First-principles data

Within r²SCAN+rVV10, Ag₂CuSnSe₃S (#8) is found to have a d_NN(Cu–S) of 2.25 Å, a d_NN(Cu–Se) of 2.39 Å, a d_NN(Sn–S) of 2.44 Å and a d_NN(Ag–S) of 2.48 Å.

K3ErSi2O7 (P63/mcm) was studied in DFT-r2SCAN, where its number of 2p electrons per oxygen atom in filled states equals 5.2 and its occupied O 2p band centre relative to the VBM equals -2.15 eV.